Ti2AlN (space group P63/mmc), O trapped at a vacancy of N, O next to 6 Ti
functional: DFT (r2SCAN)
O LVM energy (lowest of 3 modes, fixed host): 52 meV
O LVM energy (middle of 3 modes, fixed host): 59 meV
highest vibrational mode energy ħω of O (host atoms fixed): 59 meV

CoSi₂ (space group Fm3̄m, No. 225), interstitial oxygen atom, secondary low-energy site, 2-fold Si coordination of O, distorted Co sublattice, 1.08 Å off the nearest ideal Co site
functional: DFT (r2SCAN)
O LVM energy (lowest of 3 modes, fixed host): 25 meV
O LVM energy (middle of 3 modes, fixed host): 58 meV
highest vibrational mode energy ħω of O (host atoms fixed): 81 meV